Simulation summary

monolayer hexagonal BN (h-BN), freestanding, one impact of a neutral 5 eV H atom, incident along the normal, aimed at a point 0.1 Å from the highest B atom, on a line that passes 0.10 Å from B at the top and 1.38 Å from N at the top, slab at 0 K, at the moment of the greatest force on the projectile | r2SCAN+rVV10 on r2SCAN geometries (remark: not checked against measurements; one trajectory, not a mean) | relative potential energy (reference: substrate at rest, projectile far from the surface): 4.77 eV